DFT results

Calculations on the reaction MoO2Cl2 → MoOCl2* + O* (dissociative adsorption) on bare Mo(110) (1.12 nm² cell) with r2SCAN+rVV10 (remark: this method missed its lab check on barriers; a lower path may exist; other bonds change too) yield a ΔE‡ (from the start of the path) of 0.02 eV, a transition-state energy relative to the separated reactants of -4.88 eV and an activation energy of the reverse reaction of 0.61 eV.

With TASK on r2SCAN+rVV10 geometries, we obtain for 2H-MoSe2 (P63/mmc) substitutionally doped with tantalum to 3.2×10²⁰ cm⁻³ (2% of the molybdenum sites) (neutral dopants periodically arranged in the layered bulk, cell fixed to the undoped r2SCAN+rVV10 one, spin-orbit interaction omitted) (remark: not checked against measurements) an E_VBM − E_F of the pure host at equal hole concentration with a homogeneous compensating background charge of 0.190 eV.

Calculations on the gas-phase reaction InMe2(NHEt) → InHMe2 + HN=CHMe with ωB97M(2)//PBE0-D3(BJ) (remark: not checked against measurements) yield a ΔH_298K for the reaction of 109.7 kJ/mol.

With HSE06 on r2SCAN geometries, we obtain for a Ga atom (neighbours O at 1.81, 1.82 and 1.84 Å; H at 1.72 Å; nearest metal Zn at 2.94 Å; 1.72 Å from the defect) at an O vacancy holding one H (charge +1; as H on metal; the missing O was bonded to 1 In and 2 Ga; nearest metals Ga at 1.9 Å, Ga at 1.9 Å, In at 2.7 Å, Zn at 3.4 Å and In at 3.5 Å) in non-crystalline In–Ga–Zn oxide with [In]:[Ga]:[Zn] = 1:3:2 (remark: such values missed their lab check; a learned potential made the glass) a nuclear quadrupole coupling constant C_Q of ⁷¹Ga of 27.9 MHz and a η (EFG) of 0.68.

With transition-state theory on r2SCAN+rVV10, we obtain for the reaction MoOCl3* + H2 → MoHOCl2* + HCl on amorphous HfO2 substrate with 6.7 OH sites per square nanometer bearing the surface-bound MoOCl3 and Cl fragments of a dissociated MoOCl4 molecule (10 Pa gas pressure, 1.19 nm² cell) (remark: not checked against measurements; a lower path may exist; one patch of a glass that a learned potential made; the precursor's own reaction is doubtful; the reference surface relaxed to a lower form) an Arrhenius activation energy of the reaction from the adsorbed state at 250 °C of 1.17 eV, a log10 of the prefactor of the reaction from the adsorbed state in s⁻¹ at 250 °C of 8.7, a decadic logarithm of the rate coefficient in s⁻¹ for reaction out of the adsorbed state at 250 °C of -2.6 and a decadic logarithm of the reaction probability per incident molecule at 250 °C of -14.5.

Calculations on (1,3-cyclohexadiene)(p-cymene)ruthenium adsorbed on a full inhibitor layer of (dimethylamino)trimethylsilane (bound by SiMe3(NMe2) + H* → SiC3H9* + C2H7N; 0.7 per nm²) on methylated a-SiO2 representing SiOCH, with surface densities of 2.8 nm⁻² for Si-CH3 and 1.4 nm⁻² for OH (lateral cell area: 1.45 nm²) with transition-state theory on r2SCAN+rVV10 (remark: not checked against measurements; one patch of a glass that a learned potential made; the slab may have a lower form; with estimated vibrations) yield an Arrhenius E_a for molecular desorption at 250 °C of 0.70 eV, a log10 of the desorption prefactor of the molecularly adsorbed species in s⁻¹ at 250 °C of 18.9, a base-10 logarithm of the rate constant for desorption of the intact molecule in s⁻¹ at 150 °C of 10.6 and a base-10 logarithm of the rate constant for desorption of the intact molecule in s⁻¹ at 250 °C of 12.2.

Calculations on wurtzite Al0.75Sc0.25N alloyed with Y at 8.33% of the cation sites ((0001) film, -1% biaxial strain, one Al32Sc12Y4N48 SQS, lowest-barrier unconstrained switching path found, 48 f.u.) with r2SCAN+rVV10 (remark: not checked against measurements) yield a barrier height for polarization switching of 66.3 meV per formula unit.

With r2SCAN+rVV10, we obtain for a (110) slab in vacuum with 10 cation layers cleaved from bulk rock-salt MgO (space group Fm-3m) (cell: 2×2, cell area: 50 Å², HCl uptake: 2 per face per cell) (remark: not checked against measurements; sensitive to the arrangement of H; the k-mesh can miss a band edge) a depth of the bulk conduction band minimum below the mean vacuum level of the two faces of 2.23 eV.